First-principles data

Compound & Symmetry & Theory & Volume [Å^3/atom] \\
\hline
LaTiSbO$_6$ & P312, #149 & r²SCAN & 13.6 \\
CsCl-type LiAu & Pm-3m & r²SCAN & 14.9 \\